monoclinic Zr2HfS3Te3 (Cm, monoclinic), at 6 GPa
functional: rev-vdW-DF2
electronic DOS in a window of about ±0.2 eV centered on the Fermi energy: 0.229 states/eV per atom

monoclinic ScYSe2O6F2 (Pm, monoclinic), -0.8% biaxial strain in the (010) plane
functional: r²SCAN
V/N: 15 Å3/atom